[LDA] ZnO in the wurtzite structure, (0001)-oriented film, ε = +3% (biaxial), monodomain (remark: not checked against measurements): e33 = 1.79 C m⁻², e31 = -0.43 C m⁻², e15 = -0.42 C m⁻², e31,f = -1.56 C m⁻²